Computed values

With HSE, we obtain for the (100) surface plane of YTi₂Ir₂ (I4/mmm) (4.2 Å thin film) a WF of 3.77 eV.
Calculations on the (110) surface of Y4HfN5 (I4/m) (16.0 Å film) with r²SCAN yield a WF of 1.89 eV.
Calculations on the (110) surface plane of MgHfZn₂ (Fm-3m) (6.9 Å thin film) with r2SCAN+SOC yield a WF of 4.50 eV.
With GGA-PBEsol, we obtain for the (100) surface of NbIr (Pmma) (6.8 Å film) a WF of 4.68 eV.
With AM05, we obtain for the (10-10) surface plane of Ba₂LaAg₆ (P6/mmm) (21.6 Å thin film) a WF of 2.20 eV.
Calculations on the (100) surface of La2Pd2In (P4/mbm) (11.7 Å film) with r2SCAN+SOC yield a WF of 2.77 eV.
With GGA-PBEsol, we obtain for a two-dimensional structure of SnSbTe₃ (P2₁/m) (1L nanosheet) a WF of 4.87 eV.
With HSE, we obtain for the (110) surface plane of ScAgZn₂ (F-43m) (4.5 Å thin film) a WF of 3.97 eV.
Calculations on a film, in (100) orientation, of LaPtAuAl₂ (thickness ≈ 9 Å, indices referred to the ordered cell, Mg substituted for the outermost Al) with r²SCAN yield a WF of 3.64 eV.
Calculations on the (10-10) surface plane of Mg₆RhAg₂ (P-3m1) (8.0 Å thin film) with BEEF-vdW yield a WF of 3.87 eV.
With MS-PBEl, we obtain for the (110) surface plane of MgLaCuZn (F-43m) (12.2 Å thin film) a WF of 2.81 eV.
With r²SCAN, we obtain for the (110) surface plane of VMnFeCo (F-43m) (6.0 Å thin film) (remark: doubtful) a WF of 4.68 eV.
With HSEsol, we obtain for the (11-20) surface of YPt2Al (R-3m) (8.7 Å film) a WF of 4.34 eV.
Calculations on the (010) surface plane of La₆BiSe₅ (C2/m) (13.0 Å thin film) with HSE yield a WF of 2.25 eV.
With HSE, we obtain for the (010) surface plane of V₃W₃Mo₂ (Immm) (4.4 Å thin film) a WF of 4.67 eV.
With GGA-PBEsol, we obtain for the (0001) surface of Hf6In2N (P-3m1) (10.2 Å film) a WF of 4.35 eV.
With HSE, we obtain for the (10-10) surface plane of WCo (R-3m) (4.6 Å thin film) (remark: doubtful) a WF of 4.60 eV.
Calculations on the (311) surface plane of L12 Fe₃Pt (6.6 Å thin film) with HSE yield a WF of 4.24 eV.
Calculations on the (110) surface plane of Ta₃Mo₂ (I4/mmm) (6.8 Å thin film) with HSE yield a WF of 4.77 eV.
With GGA-PBEsol, we obtain for the (110) surface plane of Nb₅CrMn₄ (P4/mmm) (8.6 Å thin film) a WF of 4.57 eV.
Calculations on a two-dimensional structure of IrPt₂S₆ (C2/m) (1L nanosheet) with r2SCAN+D3(BJ) yield a WF of 6.27 eV.
Calculations on the (100) surface plane of Nb₆VPd (I4/mmm) (4.6 Å thin film) with r²SCAN yield a WF of 4.27 eV.
Calculations on the (110) surface plane of Sr₂Ca₂Mg (I4/mmm) (8.8 Å thin film) with optB88-vdW yield a WF of 2.66 eV.
With GGA-PBEsol, we obtain for the (100) surface of Hf2IrSi2 (Immm) (7.5 Å film) a WF of 4.43 eV.